Relaxed structures from a DFT study of these cases:
- an O vacancy with added N near the interface of amorphous ZrO2 on amorphous Al2O3
- an O vacancy near the interface of amorphous ZrO2 on amorphous Al2O3

They can include metastable forms and reference structures, such as a clean host or a free molecule. Learned potentials proposed many of the starting structures, and made any amorphous part.

A periodic cell (Al52NO157Zr40, charge +1), relaxed in r2SCAN:
250
Lattice="11 0 0 0 11 0 0 0 23.5601" pbc="T T T"
O 0.716 4.512 0.118
Zr 0.02 6.545 0.182
Zr 1.112 9.469 0.336
Zr 4.617 2.233 0.426
O 2.315 0.138 0.525
O 9.611 3.08 0.516
O 3.827 5.367 0.508
O 6.987 7.199 0.514
Zr 8.111 1.785 0.811
O 9.93 8.203 1.01
Zr 7.949 8.876 1.046
Zr 4.428 9.99 1.048
O 4.325 7.734 1.438
O 8.53 10.914 1.405
O 1.407 7.614 1.454
O 0.854 1.929 1.641
O 7.442 4.943 1.572
O 6.24 9.785 1.784
Zr 5.386 5.739 1.908
O 4.304 1.029 1.993
O 4.994 3.63 2.033
O 10.193 5.776 2.092
Zr 0.006 3.786 2.156
O 0.608 9.93 2.294
O 6.933 1.596 2.58
O 3.208 9.809 2.684
Zr 2.032 0.588 2.759
O 1.647 4.308 3.04
Zr 10.634 8.14 2.958
O 8.476 8.944 3.099
Zr 2.95 7.858 3.243
Zr 8.337 5.331 3.357
O 3.941 6.089 3.382
O 6.682 6.676 3.368
Zr 7.417 10.763 3.424
Zr 5.172 2.328 3.597
O 9.531 3.584 3.606
O 1.185 7.051 3.978
O 3.271 1.583 4.116
O 9.038 0.716 4.234
O 6.983 3.934 4.222
O 9.416 6.962 4.346
O 0.969 0.734 4.486
O 6.065 9.56 4.472
Zr 2.715 4.877 4.6
O 4.448 3.848 4.745
Zr 7.487 7.922 4.876
O 10.94 9.028 4.869
Zr 8.357 2.516 5.046
O 3.416 8.334 5.147
O 6.47 1.462 5.166
Zr 10.385 10.829 5.539
O 1.765 3.343 5.63
O 8.507 9.588 5.679
O 7.524 5.998 5.76
Zr 0.088 7.141 5.832
Zr 2.343 1.375 5.994
Zr 5.875 4.716 6.026
O 1.68 5.846 6.132
Zr 4.784 9.392 6.125
O 4.184 0.352 6.226
O 10.05 1.986 6.3
O 10.199 5.354 6.405
O 4.215 5.891 6.47
O 7.733 3.484 6.73
O 6.477 8.277 6.656
O 1.309 10.835 6.796
O 4.88 3.207 7.215
Zr 0.691 4.12 7.192
Zr 5.785 1.358 7.351
O 1.064 8.03 7.408
O 7.795 0.75 7.6
Zr 8.466 5.354 7.615
Zr 7.851 9.559 7.619
O 9.922 10.433 7.6
Zr 2.907 6.836 7.675
O 1.523 2.342 7.914
O 9.045 7.489 7.852
O 3.764 8.694 8.032
O 5.809 10.307 7.955
O 6.412 5.238 8.054
Zr 9.509 1.623 8.26
O 9.971 3.761 8.431
Zr 0.705 9.819 8.437
O 1.552 5.412 8.534
O 3.846 1.013 8.722
Zr 5.08 4.118 9.077
O 6.131 2.259 9.229
O 4.059 6.021 9.415
Zr 4.202 10.188 9.436
O 10.972 0.758 9.527
O 8.331 9.346 9.618
O 8.591 5.602 9.664
Zr 2.197 1.816 9.762
O 2.128 10.428 9.823
O 3.189 3.634 9.861
Zr 9.419 7.49 9.989
O 0.044 8.721 10.066
O 8.913 2.183 10.151
O 2.223 7.396 10.341
Zr 2.017 5.339 10.507
O 0.794 3.66 10.611
Zr 9.631 4.063 10.621
O 5.85 10.711 10.64
O 6.365 7.629 10.857
O 5.704 3.93 11.061
O 10.728 6.044 11.077
Zr 4.35 7.214 11.085
Zr 5.794 1.74 11.152
O 3.779 9.123 11.29
O 3.832 1.448 11.363
Zr 7.419 9.66 11.384
Zr 10.196 0.895 11.472
Zr 1.563 8.997 11.56
O 1.345 1.446 11.733
O 8.721 7.996 11.821
O 8.149 0.469 11.965
N 6.268 6.747 12.097
O 8.327 4.453 12.157
Al 6.621 4.882 12.171
O 3.263 5.892 12.209
O 10.226 2.732 12.311
O 10.944 10.151 12.296
Al 0.936 3.165 12.366
Al 2.82 1.217 12.855
Al 10.828 6.297 12.861
O 6.472 2.136 13.019
O 1.173 7.492 13.024
O 0.783 4.801 13.16
Al 7.682 7.411 13.245
O 7.074 9.169 13.316
O 2.147 10.47 13.343
O 2.299 2.892 13.507
Al 8.109 1.402 13.597
O 9.197 6.297 13.724
O 4.272 0.651 13.845
Al 2.783 6.611 13.817
O 9.798 0.755 13.879
O 6.653 4.764 13.957
Al 8.436 4.598 14.137
O 3.599 8.219 14.088
Al 0.328 10.702 14.059
Al 3.586 10.025 14.42
Al 5.616 1.557 14.482
O 8.66 2.874 14.497
O 4.41 5.926 14.647
O 7.051 0.528 14.812
Al 1.581 4.083 14.82
O 0.87 1.22 15.04
O 6.824 7.319 14.961
Al 6.883 9.773 14.956
Al 10.246 2.154 15.091
O 1.976 5.834 15.247
Al 4.948 7.582 15.176
Al 5.467 4.699 15.265
O 10.832 9.664 15.399
O 5.25 2.927 15.53
O 10.869 3.864 15.456
O 5.192 9.515 15.45
O 8.249 9.201 15.906
O 3.005 10.743 15.939
O 8.435 5.227 15.977
Al 8.223 7.333 16.147
Al 2.191 1.319 16.211
O 2.407 3.176 16.154
O 9.995 7.1 16.403
O 9.673 1.257 16.516
Al 10.249 5.194 16.602
Al 9.358 10.457 16.559
Al 0.071 8.476 16.688
O 4.349 7.412 16.845
Al 2.245 6.253 16.991
O 5.87 4.928 17.051
Al 4.342 10.309 17.145
O 5.234 0.797 17.223
Al 5.495 2.465 17.289
O 1.639 7.93 17.338
O 7.241 2.866 17.546
Al 7.649 4.67 17.514
O 0.708 5.519 17.549
O 7.37 7.176 17.711
O 8.035 0.014 17.814
Al 8.524 1.693 17.75
O 10.373 9.717 17.825
O 2.441 1.533 17.925
Al 2.52 3.378 17.95
Al 5.627 7.664 18.007
O 9.569 4.366 18.098
O 3.181 5.187 18.058
O 5.576 9.404 18.192
O 3.002 10.077 18.402
O 4.383 3.166 18.555
Al 4.887 4.996 18.605
Al 2.143 8.667 18.874
Al 6.952 10.227 18.912
O 1.147 3.558 19.126
Al 0.131 5.066 19.228
O 9.14 2.059 19.332
O 7.615 5.122 19.264
O 5.305 6.598 19.347
Al 2.656 0.515 19.442
Al 10.686 10.379 19.439
Al 8.037 6.951 19.46
O 9.768 6.83 19.656
O 7.708 8.84 19.701
O 0.838 0.636 19.756
Al 8.803 3.834 19.777
O 0.687 8.987 19.847
O 1.121 6.226 20.219
O 3.041 7.92 20.174
O 6.684 0.431 20.258
Al 0.96 2.321 20.379
O 5.319 4.425 20.412
O 2.72 2.016 20.457
Al 3.949 3.224 20.57
Al 0.018 7.556 20.617
O 9.429 10.778 20.584
Al 8.252 1.278 20.711
O 10.243 4.234 20.739
O 3.715 10.653 20.77
O 7.816 3.031 21.047
Al 2.69 6.312 21.022
Al 5.746 6.058 21.123
O 7.279 6.956 21.169
Al 5.258 0.295 21.437
O 2.967 4.537 21.361
Al 7.23 8.689 21.39
Al 3.949 8.911 21.358
O 5.034 2.221 21.589
O 5.648 9.371 21.657
Al 6.355 3.443 21.832
O 4.369 6.943 21.902
O 0.418 2.404 22.091
O 0.084 8.075 22.323
Al 9.477 10.616 22.339
O 8.42 1.005 22.49
Al 10.322 3.85 22.548
O 6.383 5.053 22.546
O 8.348 9.284 22.602
O 2.009 6.396 22.739
O 9.39 5.5 22.939
O 3.135 8.89 23.048
Al 2.49 4.545 23.128
O 0.024 10.949 23.067
O 5.091 0.339 23.225
O 2.744 2.771 23.438
Al 1.253 1.526 23.467
O 6.552 2.701 23.504
Al 7.717 5.691 23.5
Al 3.502 7.089 23.525

A periodic cell (Al52NO157Zr40, charge -1), relaxed in r2SCAN:
250
Lattice="11 0 0 0 11 0 0 0 23.5601" pbc="T T T"
O 0.694 4.503 0.13
Al 3.279 7.125 0.073
Zr 0.013 6.554 0.162
Zr 4.621 2.252 0.431
Zr 1.096 9.459 0.366
O 9.589 3.097 0.504
O 3.73 5.4 0.539
O 2.293 0.145 0.552
O 7.045 7.219 0.55
Zr 8.114 1.776 0.793
O 10.06 8.281 1.032
Zr 8.001 8.908 1.049
Zr 4.464 9.979 1.037
O 1.64 7.547 1.272
O 4.361 7.765 1.416
O 8.585 10.922 1.386
O 0.831 1.945 1.641
O 7.425 4.967 1.607
O 6.29 9.812 1.76
Zr 5.357 5.807 1.882
O 4.325 1.056 1.986
O 4.989 3.668 2.023
O 10.217 5.864 2.106
Zr 10.988 3.809 2.158
O 0.729 9.816 2.368
O 6.931 1.606 2.532
Zr 2.064 0.602 2.743
O 3.3 9.859 2.7
Zr 10.611 8.066 3.039
O 1.612 4.321 3.065
O 8.485 8.941 3.11
Zr 2.962 7.928 3.276
Zr 8.268 5.345 3.422
O 3.931 6.134 3.373
O 6.639 6.71 3.388
Zr 7.417 10.798 3.46
Zr 5.193 2.374 3.596
O 9.487 3.608 3.574
O 1.227 7.08 3.929
O 9.093 0.755 4.142
O 3.278 1.615 4.081
O 6.937 3.929 4.24
O 0.966 0.769 4.434
O 9.382 6.958 4.39
O 6.036 9.569 4.447
Zr 2.688 4.963 4.601
O 4.412 3.864 4.771
Zr 7.453 7.969 4.898
O 10.882 8.978 4.943
Zr 8.358 2.502 5.025
O 6.544 1.402 5.068
O 3.425 8.423 5.172
Zr 10.397 10.853 5.501
O 1.792 3.404 5.645
O 8.443 9.73 5.638
O 7.522 5.992 5.724
Zr 2.348 1.429 5.95
Zr 10.952 7.152 6.02
Zr 5.825 4.762 6.057
O 1.65 5.916 6.149
Zr 4.782 9.532 6.149
O 4.175 0.515 6.277
O 10.01 1.944 6.274
O 10.231 5.168 6.28
O 4.21 5.986 6.373
O 7.698 3.465 6.729
O 6.496 8.357 6.671
O 1.326 10.863 6.71
Zr 0.769 4.152 7.236
O 4.895 3.368 7.345
O 1.121 8.108 7.424
Zr 8.515 5.259 7.529
Zr 5.761 1.528 7.594
Zr 2.945 6.952 7.61
O 9.419 7.33 7.576
Zr 7.805 9.757 7.608
O 9.955 10.49 7.566
O 7.79 0.866 7.753
O 1.571 2.321 7.916
O 5.818 10.431 7.879
O 6.465 5.349 8.037
O 3.744 8.811 7.966
Zr 9.599 1.619 8.28
O 10.036 3.739 8.42
Zr 0.814 9.935 8.418
O 1.537 5.54 8.549
O 4.067 1.124 8.867
Zr 5.191 4.33 9.252
O 6.263 2.559 9.378
O 4.051 6.141 9.374
O 8.43 9.241 9.443
O 0.018 0.735 9.549
O 8.692 5.644 9.539
Zr 4.382 10.172 9.559
Zr 2.284 1.847 9.81
O 3.253 3.702 9.751
Zr 9.598 7.524 9.751
O 2.242 10.528 9.772
O 5.786 8.6 10.033
O 0.168 8.762 10.005
O 8.991 2.184 10.168
Zr 2.129 5.37 10.472
O 2.3 7.414 10.549
O 5.97 0.029 10.607
O 0.911 3.662 10.613
Zr 9.656 4.074 10.609
O 10.773 6.032 11.039
Zr 4.537 7.424 11.034
Zr 5.702 1.936 11.257
Zr 7.249 9.53 11.316
O 3.752 1.529 11.439
O 5.345 3.991 11.391
O 3.719 9.313 11.442
Zr 10.19 0.889 11.505
O 8.578 7.778 11.485
Zr 1.628 9.064 11.571
O 1.334 1.436 11.79
O 8.289 0.275 11.974
O 8.287 4.609 12.022
N 6.066 6.617 12.073
Al 7.853 6.367 12.239
O 10.251 2.811 12.313
O 3.421 5.793 12.267
O 10.975 10.122 12.293
Al 0.975 3.182 12.367
Al 5.242 5.17 12.788
Al 10.827 6.253 12.82
Al 2.793 1.198 12.922
O 1.109 7.489 13.036
O 6.52 1.94 13.074
O 6.661 9.332 13.123
O 0.9 4.849 13.155
O 2.134 10.434 13.422
Al 8.108 1.163 13.617
O 2.313 2.894 13.551
O 9.188 6.148 13.605
Al 2.569 6.598 13.705
O 4.253 0.614 13.861
O 9.858 0.723 13.869
Al 8.322 4.443 14.034
O 6.542 4.5 14.007
O 3.527 8.091 14.109
Al 0.347 10.655 14.065
O 8.639 2.754 14.444
Al 3.593 9.976 14.449
Al 5.674 1.363 14.519
O 4.51 5.638 14.535
Al 1.607 4.072 14.843
O 7.07 0.315 14.883
Al 6.79 9.441 14.867
O 0.886 1.203 15.054
Al 10.246 2.119 15.063
Al 4.838 7.404 15.139
O 2.057 5.806 15.248
O 6.603 7.465 15.155
O 10.876 3.831 15.415
Al 5.498 4.438 15.418
O 10.852 9.621 15.393
O 5.066 9.491 15.492
O 5.275 2.648 15.71
O 8.271 9.113 15.827
O 8.39 5.169 15.91
Al 8.185 7.259 16.026
O 3.054 10.8 15.971
Al 2.189 1.325 16.225
O 2.421 3.172 16.182
O 9.983 7.029 16.322
O 9.675 1.216 16.496
Al 10.251 5.172 16.543
Al 9.29 10.402 16.529
Al 0.036 8.418 16.667
O 4.197 7.155 16.792
Al 2.345 6.243 16.998
O 5.849 4.872 17.112
Al 4.323 10.222 17.165
O 1.607 7.889 17.342
Al 5.551 2.268 17.48
Al 7.661 4.724 17.536
O 0.741 5.466 17.492
O 7.262 2.842 17.613
O 5.365 0.574 17.712
O 7.397 7.01 17.666
Al 8.557 1.66 17.75
O 10.324 9.659 17.8
O 8.025 10.989 17.802
O 2.487 1.518 17.938
Al 5.608 7.464 17.869
Al 2.512 3.354 17.978
O 9.559 4.395 18.077
O 3.176 5.105 18.137
O 5.507 9.178 18.09
O 2.959 10.034 18.394
O 4.415 3.09 18.632
Al 4.891 4.907 18.68
Al 6.744 10.276 18.768
Al 2.102 8.629 18.874
O 1.105 3.501 19.113
Al 0.131 5.031 19.171
O 9.17 2.039 19.336
O 7.601 5.095 19.308
O 5.295 6.541 19.322
Al 2.651 0.473 19.444
Al 7.982 6.971 19.447
Al 10.649 10.341 19.402
O 9.71 6.874 19.649
O 7.583 8.872 19.613
O 0.817 0.599 19.714
Al 8.784 3.813 19.78
O 0.66 8.969 19.842
O 1.097 6.214 20.151
O 3.022 7.893 20.158
O 6.655 0.393 20.263
Al 0.926 2.27 20.371
O 2.685 1.973 20.477
O 5.29 4.418 20.478
Al 3.919 3.18 20.605
Al 10.987 7.533 20.598
O 9.418 10.748 20.57
Al 8.226 1.234 20.687
O 10.221 4.238 20.732
O 3.711 10.615 20.754
O 7.776 2.99 21.015
Al 2.668 6.286 20.993
Al 5.71 6.085 21.157
O 7.232 7 21.156
O 2.928 4.503 21.345
Al 7.209 8.746 21.326
Al 5.239 0.27 21.443
Al 3.934 8.856 21.375
O 5.022 2.205 21.604
O 5.62 9.363 21.707
Al 6.343 3.453 21.828
O 4.303 6.936 21.925
O 0.399 2.396 22.086
O 0.041 8.059 22.299
Al 9.483 10.605 22.323
O 8.423 0.995 22.469
Al 10.312 3.851 22.54
O 6.388 5.07 22.565
O 8.344 9.278 22.579
O 1.93 6.347 22.653
O 9.382 5.503 22.943
O 3.085 8.912 23.035
Al 2.46 4.54 23.116
O 0.023 10.946 23.063
O 5.081 0.351 23.227
O 2.734 2.768 23.436
Al 1.237 1.527 23.473
O 6.556 2.713 23.493
Al 7.72 5.693 23.535

A periodic cell (Al52NO157Zr40, charge +3, net moment 2 μB), relaxed in r2SCAN:
250
Lattice="11 0 0 0 11 0 0 0 23.5601" pbc="T T T"
O 0.672 4.506 0.133
Al 3.252 7.128 0.11
Zr 10.981 6.553 0.152
Zr 4.594 2.246 0.433
Zr 1.087 9.461 0.37
O 9.587 3.084 0.52
O 7.01 7.244 0.507
O 2.295 0.141 0.58
O 3.694 5.406 0.574
Zr 8.115 1.772 0.844
O 10.043 8.275 1.031
Zr 7.995 8.893 1.082
Zr 4.449 9.981 1.065
O 1.6 7.544 1.324
O 4.335 7.768 1.448
O 8.555 10.906 1.436
O 7.413 4.986 1.583
O 0.82 1.923 1.66
O 6.275 9.799 1.799
Zr 5.34 5.786 1.871
O 4.34 1.053 2
O 4.98 3.655 2.014
Zr 10.982 3.783 2.133
O 10.191 5.849 2.107
O 0.722 9.812 2.378
O 6.979 1.609 2.642
O 3.301 9.85 2.743
Zr 2.053 0.577 2.762
O 1.631 4.295 3.006
Zr 10.624 8.054 3.013
O 8.487 8.909 3.134
Zr 2.96 7.913 3.282
Zr 8.29 5.324 3.378
O 3.934 6.133 3.39
O 6.641 6.681 3.398
Zr 7.398 10.743 3.457
Zr 5.185 2.36 3.581
O 9.484 3.573 3.56
O 1.216 7.027 3.972
O 3.318 1.53 4.132
O 9.068 0.682 4.185
O 6.936 3.892 4.213
O 9.408 6.937 4.386
O 0.964 0.727 4.458
Zr 2.666 4.923 4.54
O 6.044 9.528 4.492
O 4.396 3.866 4.71
Zr 7.475 7.91 4.891
O 10.911 8.956 4.926
Zr 8.357 2.453 4.972
O 6.481 1.402 5.185
O 3.414 8.367 5.216
Zr 10.402 10.802 5.514
O 1.773 3.343 5.597
O 7.574 5.929 5.689
O 8.465 9.645 5.685
Zr 0.027 7.1 5.918
Zr 2.35 1.385 5.951
Zr 5.833 4.747 5.953
O 1.682 5.849 6.147
Zr 4.792 9.438 6.163
O 10.028 1.892 6.266
O 10.257 5.167 6.285
O 4.158 0.412 6.396
O 4.239 5.938 6.429
O 7.73 3.386 6.708
O 6.518 8.285 6.697
O 1.303 10.838 6.75
O 4.908 3.279 7.202
Zr 0.792 4.085 7.197
Zr 5.824 1.437 7.399
O 1.106 8.039 7.412
Zr 8.534 5.136 7.459
Zr 2.922 6.891 7.608
O 9.402 7.341 7.638
Zr 7.842 9.641 7.611
O 9.95 10.391 7.618
O 7.815 0.745 7.689
O 1.69 2.306 7.918
O 6.489 5.326 7.949
O 3.752 8.744 8.002
O 5.853 10.351 7.978
Zr 9.588 1.558 8.241
O 10.087 3.643 8.383
Zr 0.814 9.845 8.403
O 1.553 5.446 8.552
Zr 5.188 4.28 9.012
O 4.164 1.089 9.075
O 6.278 2.471 9.188
O 4.066 6.072 9.35
O 0.052 0.725 9.524
O 8.723 5.5 9.47
Zr 4.342 10.084 9.519
Zr 9.59 7.387 9.64
O 8.392 9.149 9.625
Zr 2.243 1.751 9.819
O 3.304 3.639 9.835
O 2.247 10.479 9.758
O 0.08 8.714 10.029
O 8.982 2.144 10.138
O 5.735 8.513 10.205
O 2.299 7.407 10.321
Zr 2.167 5.265 10.453
O 0.872 3.648 10.621
Zr 9.708 4.012 10.558
Zr 5.493 1.893 10.95
O 5.821 10.922 10.868
O 10.664 6.11 11.039
Zr 4.289 7.33 10.974
O 5.71 4.15 11.05
O 7.854 7.262 11.189
Zr 7.233 9.581 11.252
Zr 10.179 0.826 11.453
O 3.633 1.617 11.51
O 3.619 9.173 11.48
Zr 1.525 8.988 11.595
N 6.921 6.607 11.701
O 1.263 1.386 11.784
O 8.224 0.23 11.935
O 8.5 4.446 12.165
O 3.37 5.958 12.209
O 10.209 2.686 12.298
O 10.875 10.05 12.323
Al 0.901 3.136 12.37
Al 6.826 4.074 12.358
O 6.643 2.321 12.657
Al 10.85 6.291 12.803
Al 2.709 1.225 12.967
O 1.185 7.467 13.002
O 0.757 4.803 13.122
O 7.173 8.749 13.195
Al 8.031 1.355 13.444
O 2.049 10.467 13.398
O 2.198 2.893 13.57
Al 7.472 6.924 13.602
O 9.221 6.351 13.698
Al 2.789 6.608 13.806
O 4.183 0.669 13.906
O 9.733 0.729 13.867
O 6.849 5.028 13.916
Al 0.252 10.672 14.064
Al 8.716 4.557 14.233
O 3.491 8.217 14.215
Al 3.487 10.015 14.422
O 6.935 0.41 14.516
O 8.541 2.811 14.465
O 4.481 5.993 14.659
Al 1.504 4.09 14.821
Al 6.889 9.641 14.767
Al 5.439 1.298 14.935
Al 10.149 2.108 15.047
O 0.79 1.208 15.059
Al 5.584 4.798 15.248
O 2.001 5.807 15.238
O 6.736 7.319 15.182
O 10.681 3.95 15.32
Al 4.835 7.645 15.313
O 5.376 3.034 15.38
O 5.194 9.526 15.371
O 10.777 9.662 15.427
O 8.198 9.253 15.878
O 8.425 5.228 16.001
O 2.933 10.713 15.961
Al 2.096 1.298 16.247
O 2.263 3.161 16.184
Al 8.192 7.472 16.315
O 9.625 1.274 16.519
O 9.941 7.136 16.476
Al 10.201 5.237 16.642
Al 9.325 10.477 16.565
O 5.181 0.948 16.728
Al 0.053 8.501 16.73
Al 2.216 6.24 17.001
O 4.312 7.498 16.973
O 5.878 4.894 17.069
Al 4.313 10.37 17.12
Al 5.506 2.644 17.198
O 1.617 7.924 17.344
O 7.246 2.857 17.539
Al 7.671 4.647 17.547
O 0.689 5.49 17.524
O 8.001 0.03 17.838
Al 8.523 1.698 17.796
O 7.321 7.247 17.814
O 10.324 9.738 17.843
O 2.506 1.509 17.934
Al 2.531 3.362 17.965
O 3.184 5.18 18.046
O 9.555 4.361 18.11
Al 5.595 7.781 18.13
O 5.593 9.561 18.168
O 3.031 10.087 18.411
O 4.409 3.162 18.516
Al 4.884 5.028 18.643
Al 2.162 8.666 18.873
Al 6.998 10.235 19.005
O 1.147 3.539 19.119
Al 0.149 5.045 19.234
O 7.599 5.116 19.278
O 9.115 2.083 19.373
O 5.289 6.632 19.405
Al 2.653 0.504 19.484
Al 7.989 6.933 19.546
Al 10.683 10.387 19.457
O 9.725 6.851 19.678
O 0.835 0.649 19.751
Al 8.8 3.856 19.824
O 7.63 8.815 19.796
O 0.692 8.995 19.825
O 1.129 6.251 20.148
O 3.046 7.932 20.179
O 6.669 0.463 20.292
Al 0.961 2.326 20.399
O 5.294 4.443 20.424
O 2.724 2.026 20.459
Al 3.939 3.237 20.626
Al 0.01 7.562 20.595
O 9.408 10.781 20.581
O 10.261 4.254 20.742
Al 8.242 1.301 20.763
O 3.702 10.648 20.797
Al 2.669 6.325 21.034
O 7.834 3.071 21.118
Al 5.653 6.069 21.214
O 7.234 6.909 21.25
O 2.943 4.54 21.37
Al 3.916 8.888 21.423
Al 5.24 0.288 21.471
Al 7.188 8.646 21.499
O 5.031 2.235 21.62
O 5.618 9.366 21.717
Al 6.354 3.443 21.894
O 4.278 6.957 21.974
O 0.397 2.402 22.097
O 0.036 8.08 22.297
Al 9.483 10.605 22.34
O 8.423 0.991 22.516
Al 10.297 3.845 22.556
O 6.282 5.046 22.631
O 8.36 9.276 22.631
O 1.904 6.363 22.68
O 9.354 5.494 22.937
Al 2.441 4.545 23.138
O 3.064 8.918 23.071
O 0.024 10.954 23.073
O 5.071 0.346 23.244
O 2.713 2.769 23.439
Al 1.227 1.519 23.487
O 6.554 2.679 23.541
Al 7.682 5.711 23.5
